Computed values

We ran DFT (r2SCAN) on a dilute oxygen substitutional on nitrogen (ON) in Cr2N [P-31m] and found that its heat of solution at saturation is 1.27 eV and its change of volume is 3.4 Å³ per solute atom.